Computed values

| Crystal | System | Theory | Remark | Adsorption energy for molecular (undissociated) adsorption, negative if favourable [eV] |
|---|---|---|---|---|
| TiN (100), bare | bis(ethylcyclopentadienyl)ruthenium adsorbed on a full inhibitor layer of iodoethane (bound by EtI → C2H5* + I*; 1.7 per nm²), less one molecule per cell,, 1.78 nm² cell | r²SCAN+rVV10 | not checked against measurements | -1.54 |
| bare W(110) slab | (cyclopentadienyl)trimethoxohafnium adsorbed on a full inhibitor layer of butanethiol (bound by BuSH → C4H9S* + ½ H2; 6.1 per nm²), 1.48 nm² cell | rev-vdW-DF2//r²SCAN+rVV10 | not checked against measurements | -0.38 |
| (1̄11) facet of monoclinic HfO₂ bearing 2.3 terminal and 2.3 bridging hydroxyl (OH) groups per square nanometer | bis(ethylcyclopentadienyl)ruthenium adsorbed on a full inhibitor layer of (dimethylamino)trimethylsilane (bound by SiMe3(NMe2) + H* → SiC3H9* + C2H7N; 3.1 per nm²), 1.31 nm² cell | r²SCAN+rVV10 | not checked against measurements; crowded by its periodic images | -0.65 |
| amorphous SiO₂ with 4.1 OH/nm² | dicarbonyl(cyclopentadienyl)cobalt adsorbed on a full inhibitor layer of bis(dimethylamino)dimethylsilane (bound by SiMe2(NMe2)2 + H* → SiC4H12N* + C2H7N; 2.1 per nm²), 1.45 nm² cell | r²SCAN+rVV10 | not checked against measurements; one patch of a glass that a learned potential made; the slab has a lower form | -0.66 |
| (0001)-oriented Ru with a (2×2) superstructure of hcp-bound O (one O per four surface Ru atoms) | MoCl5 adsorbed on a full inhibitor layer of (dimethylamino)trimethylsilane (bound by SiMe3(NMe2) → SiC3H9* + C2H6N*; 1.1 per nm²), less one molecule per cell,, 1.76 nm² cell | rev-vdW-DF2//r²SCAN+rVV10 | not checked against measurements | -3.92 |